DFT results

DFT-HSE06 run on wurtzite AlN (P63mc), Ir on Al's site, charge +1, spin 1/2, about C1 symmetry, nucleus: Al with 4 N at 1.87 to 1.88 Å, 3.25 Å from the atom with the most spin (remark: the sign means little, as η is near 1) finished: quadrupole coupling eQVzz/h of ²⁷Al = 2.29 MHz, field-gradient asymmetry η = 0.92
DFT-HSE06 run on corundum (Al₂O₃), yttrium–gallium defect pair (YAl–GaAl), charge +1, spin 1/2, about C1 symmetry, nucleus: Al with 6 O at 1.80 to 2.02 Å, 2.0 Å from the atom with the most spin finished: quadrupole coupling eQVzz/h of ²⁷Al = 4.72 MHz, field-gradient asymmetry η = 0.81, net spin on the atom (in its Voronoi cell) = -0.006 electrons, net s spin on the atom (in its PAW sphere) = -0.001 electrons, net p spin on the atom (in its PAW sphere) = -0.003 electrons, net d spin on the atom (in its PAW sphere) = -0.002 electrons